{"compound": "bare (110)-oriented Ta", "system": "band of the bend of CH bonded to two C and two Ta (mixed with the C-C stretch of CH bonded to two C and Ta; the highest in wavenumber of 9 such; one mode per cell) at the reacting site after the step RuCp2 → Ru(C5H5)* + C5H5*, computational cell 1.2 nm² in area", "method": "rev-vdW-DF2", "remark": "such values missed their lab check in r2SCAN+rVV10; the product may have lower forms", "band position (harmonic approximation) [cm-1]": 1284}
{"compound": "diamond-cubic Ge", "space_group": "Fd-3m", "system": "Cu on Ge's site, at the measured lattice, charge -2, spin 1/2, about Cs symmetry", "method": "r²SCAN on HSE06 geometries", "remark": "probably depends on the cell's size; sensitive to the k-mesh", "total spin population on the Cu atoms [electrons]": 0.16, "total spin population on the Ge atoms [electrons]": 0.84}
{"compound": "rhombohedral perovskite AlLaO3", "system": "titanium at the aluminum position", "method": "DD-RSH-CAM", "remark": "this method missed its lab check on levels", "zero-phonon line energy E_ZPL for capture of a hole by the defect with charge 0 [eV]": 4.55, "lattice relaxation energy for hole capture by the 0 charge state [eV]": 1.14, "mean energy of the phonons coupled to hole capture by a centre of charge 0 [meV]": 87, "lower limit of the Huang-Rhys parameter for hole capture at q = 0": 13.1, "classical activation energy for non-radiative capture of a hole by the defect with charge 0 [eV]": 2.54, "peak emission energy Eem for hole capture at charge 0 (if radiative) [eV]": 3.41}
{"compound": "β-Si3N4(0001) functionalized with 6.0 NH2 and 6.0 NH per square nanometer", "system": "reaction N-H* + GeF4 → N-GeF3* + HF (first ligand exchange), simulation box cross-sectional area: 1.50 nm2", "method": "HSE06-D3(BJ)//r²SCAN+rVV10 with a ωB97M-V cluster correction", "remark": "r2SCAN+rVV10 missed its lab check on barriers", "Ea (from the adsorbed state) [eV]": 1.05, "ΔETS (vs. separated reactants) [eV]": -0.38, "Ea,rev (from adsorbed products) [eV]": 0.24, "overall ΔE‡ including the desorption step (greatest rise from any state to any that follows it) [eV]": 1.05}
{"compound": "(101) surface of α-cristobalite SiO2 with 4.9 Q³ silanols/nm²", "system": "band of the Si-O stretch of OH bonded to Si (mixed with the bend of OH bonded to Si; motion of the slab's own bonds; 6 modes per cell) at the reacting site before the step O-H* + Mo(NtBu)2(NMe2)2 → O-Mo(NtBu)2(NMe2)* + HNMe2, computational cell 1.6 nm² in area", "method": "DFT-PBEsol", "remark": "such values missed their lab check in r2SCAN+rVV10", "intensity-weighted band centre (harmonic) [cm-1]": 906}
{"compound": "one Ca atom on a free-standing octahedral (1T) PtS2 monolayer missing one S atom from its upper face", "system": "adsorbed from above, 47-atom sheet supercell", "method": "r²SCAN+rVV10", "energy of the highest occupied state referenced to the atom-side vacuum level [eV]": -5.13, "lowest unoccupied level relative to vacuum on the atom side [eV]": -4.46}
{"compound": "CuAu-I Ga0.5Al0.5As", "system": "palladium at the aluminum position, atomically ordered alloy", "method": "DFT-HSE06", "most positive thermodynamically stable charge state [e]": 1, "q_min (lowest stable charge state) [e]": -2}
{"compound": "Al(dmap)Cl2 adsorbed on Al-terminated Ni2Al3(10-11)", "system": "dmap: 1-dimethylamino-2-propoxide", "method": "rev-vdW-DF2", "intramolecular Al–N bond length of the adsorbed species [Å]": 2.14, "longest C-N bond length in the adsorbate [Å]": 1.49, "longest Al-Cl bond length in the adsorbate [Å]": 2.59}